Simulation summary

underdense amorphous InGaZnO$_{4}$ of density 4.75 g/cm³, O atom (neighbours Ga at 1.81 Å (which has 4 O), Zn at 1.90 Å (4 O), Zn at 1.92 Å (4 O)), pristine, quenched model 5, 1 eV broadening, energies calibrated against the measured ZnO peak / r²SCAN with half a core hole (remark: such values missed their lab check; a learned potential made the glass) / O K-edge onset energy (σ = 0.25 Mb) 532.82 eV / centroid energy of the O K-edge absorption spectrum between 528 and 548 eV 538.94 eV / X-ray absorption peak energy E$_{p}$ (O K edge, 1st of 3 peaks) 535.9 eV / O K-edge NEXAFS peak energy (2nd peak out of 3) 543.3 eV / O K-edge photoabsorption peak location (no. 3 of 3) 546.7 eV
amorphous In-Zn-O with In:Zn = 5:1, O atom (of those within 4 Å) whose 1s level changes most at an O vacancy (charge 0) / r²SCAN with half a core hole (remark: such values missed their lab check; a learned potential made the glass; most sites may ionize in a larger cell; some sites aren't minima in HSE06; some sites include a lasting rearrangement of the glass) / average O K-edge NEXAFS onset energy (8 sites each bonded to 3 In and 1 Zn, 0.25 Mb cross-section criterion, 1 eV broadening, aligned using the experimental ZnO peak) 531.19 eV / site-averaged O K-edge XANES onset energy (4 sites with 4 In nearest neighbors, 0.25 Mb cross-section criterion, 1 eV broadening, energy scale aligned with the measured ZnO peak) 531.00 eV / O K-edge XAS centroid (528–548 eV, 1 eV broadening, calibrated to the measured ZnO peak, averaged over 21 sites) 538.30 eV / lowest O K-edge XAS centroid among 21 sites (528–548 eV window, 1 eV broadening, aligned to the experimental peak of ZnO) 537.58 eV / highest O K-edge XAS centroid among 21 sites (528–548 eV window, 1 eV broadening, aligned to the experimental peak of ZnO) 538.76 eV / 1σ of the O K-edge XANES centroid (N = 21 sites) 0.30 eV